First-principles data

At the r²SCAN level, ordered Ba₀.₅Sr₀.₅HfO₃ [Fm3̄m, cubic] shows a density of 7.88 g cm⁻³ and a cohesive energy per atom of 6.99 eV/atom.
At the derived from HSE06, and from the study of doping limits (r²SCAN, against HSE06's band edges) level, Sm₂ZnNiO₆ [P2₁/c, monoclinic] shows an energy span from the hole-doping limit to the electron-doping limit of 1.22 eV.
At the r²SCAN level, K4Bi3SbO12 [R3] shows a density of 5.58 g cm⁻³, an E_hull (compound itself excluded from the hull) of 7 meV atom⁻¹ and a cohesive energy per atom of 3.75 eV/atom.
According to r²SCAN+rVV10, Ba5Sr3Ca8Si8 [P4mm] has a density of 3.19 g cm⁻³, an E_hull (compound itself excluded from the hull) of 25 meV atom⁻¹ and a cohesive energy per atom of 3.58 eV/atom.
At the r²SCAN level, TaVMo₄ [Cmmm, orthorhombic] shows a shear modulus of 111 GPa and an E of 289 GPa.
According to r²SCAN, TiNb₃Se₆(0001) surface [P6₃22, hexagonal] (slab: large) has a r2SCAN-calculated hydrogen adsorption energy ΔE_H of -0.32 eV.
At the r²SCAN level, Zn₂AlPN₄(210) surface [Pc, monoclinic] shows a γ_surf of 2.13 J/m².
At the r²SCAN level, NbO(AsO4) [P212121] shows a density of 3.75 g cm⁻³, an E_hull (compound itself excluded from the hull) of 12 meV atom⁻¹ and a cohesive energy per atom of 5.46 eV/atom.
At the r²SCAN level, Li₅RhPd₄In₆(110) surface [F4̄3m, cubic] (remark: on the Li2RhPd2In3 side of (110), next to Rh) shows an Ea(CH₄(g) dissociative adsorption, r2SCAN) of 0.76 eV, a DFT-r2SCAN reaction barrier for CH₄ dissociation from the adsorbed molecular precursor of 0.91 eV and a r2SCAN TS energy for CH₄ dissociation relative to the gas-phase molecule and clean surface of 0.76 eV.
According to r²SCAN, lithium iridate [P1̄, triclinic] has a mean atomic volume of 8.9 Å³ per atom.
At the r²SCAN level, MoOsIr₂ [P2/m, monoclinic] shows a bulk elastic modulus of 370 GPa.
At the the study of a defect (r²SCAN, against HSE06's band edges, with one trapped carrier's self-interaction removed) level, the point defect V_Li in LiMgCdGaO₄ [Pc, monoclinic] shows a defect formation energy at mid-gap under the most favorable growth conditions of 2.15 eV.
According to HSE, Cu2ReCl6 [R-3] has a calculated bandgap of 2.14 eV.
At the r²SCAN level, Y2Si2O7 [Pnma] shows a density of 4.09 g cm⁻³, an E_hull (compound itself excluded from the hull) of 5 meV atom⁻¹ and a cohesive energy per atom of 6.91 eV/atom. Measurements on Y2Si2O7 (phase not stated) find a density of 4.06 g/cm³.
According to HSE, Na₃AuO₂ [Ibam, orthorhombic] has a calculated minimum vertical gap between the valence and conduction bands of 2.59 eV and a calculated band gap including spin-orbit coupling of 2.34 eV.
According to r²SCAN, tetragonal BaNi₂P₄(110) surface (spin-paired calculation) has a workfunction of 2.82 eV.
At the the study of adsorption in BEEF-vdW (on RPBE's structures) level, NiRhAs(111) surface [P4/nmm, tetragonal] (slab: large) shows a BEEF-vdW error estimate for E_ads(H) of 0.08 eV, a BEEF-vdW error estimate for E_ads(S) of 0.16 eV and a spread of the difference between the H* and S* binding energies across the BEEF-vdW ensemble of 0.13 eV.
According to r²SCAN+rVV10, ordered BeTe₀.₅Se₀.₅(320) surface [Pca2₁, orthorhombic] has a γ_surf of 0.59 J/m².
At the r²SCAN+rVV10 level, Ti₂VW [Fm3̄m, cubic] shows a density of 8.70 g cm⁻³, an E_hull (compound itself excluded from the hull) of 79 meV atom⁻¹, a cohesive energy per atom of 5.75 eV/atom and a D(EF) of 1.15 per eV per atom.
According to r²SCAN+rVV10, the (001) surface of CdZn3(OH)Se3Cl [P21/m] has an ionisation potential from a semi-local functional of 6.84 eV and an electron affinity at the semilocal level of 4.93 eV.
According to rev-vdW-DF2, Ac6GeTe5 [P-3m1] has a ΔEf of -1.43 eV/atom.
According to r²SCAN, π-yttrium borate has a density of 4.50 g cm⁻³, an E_hull (compound itself excluded from the hull) of -81 meV atom⁻¹ and a cohesive energy per atom of 7.11 eV/atom.
According to r²SCAN, Sr₅Sn₂P₆ [Pbam, orthorhombic] has a density of 4.06 g cm⁻³, an E_hull (compound itself excluded from the hull) of 14 meV atom⁻¹ and a cohesive energy per atom of 3.78 eV/atom.
At the r²SCAN level, Ca4UON4 [I4/m] (face: (0 0 1)) shows a {001} Wulff area fraction of 40 %.
At the r²SCAN+rVV10 level, the (001) surface of Sc4MgAs4Te [P4/nmm] shows a workfunction of 4.74 eV.
At the r²SCAN level, SrLaInSiO₆ [R3, rhombohedral] shows a ΔEf of -2.92 eV/atom.
At the LDA level, Sr₂TiGeO₆ [P4/mmm, tetragonal] shows an ionisation energy of a hydrogen-like donor of 1.26 meV, an effective donor Bohr radius aD of 79.9 Å and a static relative permittivity εr screening a point charge of 73.1.
According to r²SCAN, alumina(011) surface [P2₁/c, monoclinic] has a γ_surf of 1.55 J/m². Experiment gives Al2O3 (phase not stated) a mean surface energy of 0.9 J/m².
According to r²SCAN, LaMnSi [P4/nmm, tetragonal] has a mean atomic volume of 22.2 Å³ per atom.
According to the study of a defect (r²SCAN+rVV10, against HSE06's band edges), Ni on Cu's site in Cu2MgSnTe4 [I-42m] has a defect formation energy at mid-gap under the most favorable growth conditions of 0.81 eV.
At the r²SCAN+rVV10 level, CsBa3I6 [P21/m] shows a bulk elastic modulus of 16 GPa.
According to r²SCAN+rVV10, Cs₂Ge₂SiO₇ [P1̄, triclinic] has a bulk elastic modulus of 56 GPa.